DFT results

## otherwise hydrogen-covered germanium (001)-(2×1) surface, reaction SiH4(g) → SiH3* + H* (dissociative adsorption) at the two atoms of one dimer (bare Ge and bare Ge), surface cell area 2.56 nm²
r2SCAN+rVV10 results
d(Si–Ge) at the TS (bond formed): 2.79 Å
d(H–Ge) at the TS (bond formed): 1.69 Å
TS bond length of the Si–H bond that is cleaved: 1.73 Å
lower bound on the TS imaginary frequency: 244 cm⁻¹

## Si(001)-2x1:Cl, reaction SiH2(g) + Cl* → SiH2Cl* (insertion in a surface bond) at a surface Ge atom next to Si, surface cell area 2.36 nm²
r2SCAN+rVV10 results
d(Si–Ge) at the TS (bond formed): 2.92 Å
d(Si–Cl) at the TS (bond formed): 2.34 Å
TS bond length of the Ge–Cl bond that is cleaved: 2.32 Å
lower bound on the TS imaginary frequency: 72 cm⁻¹